Computed values

perovskite LiEuH₃ by DFT (r2SCAN) → shear modulus 52.5 GPa, Young's modulus 116 GPa
ScAsS (space group P4/nmm) by DFT (PBE) → density 4.58 g/cm³, energy above competing phases 39 meV/atom, cohesive energy 4.73 eV/atom, states at Fermi level 0.084 per eV per atom
W₂Te₃Se (space group R3m), compare: mixture by PBE against the same mixture → energy in PBE above the mixture of its competing phases 30 meV per atom
SmZn₃ (space group R3̄m) by DFT (PBE) (remark: 4f moments left out) → net magnetic moment 0.00 μB per atom